{"formula": "tetragonal ordered AlAs0.25Sb0.75", "sg": "No. 121", "case": "neutral Vac_As, 32 atoms per supercell", "xc": "HSE06 hybrid DFT", "remark": "doubtful: a missing or small moment may come from starting with too little spin, or none", "calculated energy separation between the highest filled and lowest empty states [eV]": 0.000, "net spin magnetisation per cell [μ_B]": 0.000, "largest local magnetic moment (spin contribution) [μ_B]": 0.000}
{"formula": "rhombohedral PdTi2N", "sg": "No. 166", "case": "neutral Ti_Pd, 28 atoms per supercell", "xc": "r2SCAN+SOC", "remark": "doubtful: the average over energy may be far from the value at the Fermi level itself, and can even change the other way", "electronic density of states near the Fermi level (within about 0.4 eV) [states/eV per atom]": 0.649}